Calculated properties

| compound | symmetry | method | energy of mixing from GdCoSi3 and GdCoGe3 in the I4mm structure [meV/atom] | Poisson's ratio (Hill average) | longitudinal speed of sound in a polycrystal [km/s] | transverse speed of sound in a polycrystal [km/s] | elastic Debye temperature [K] |
|---|---|---|---|---|---|---|---|
| orthorhombic Gd2Co2SiGe5 | Amm2 | DFT-PBEsol | 12.62 | 0.278 | 4.873 | 2.702 | 348.9 |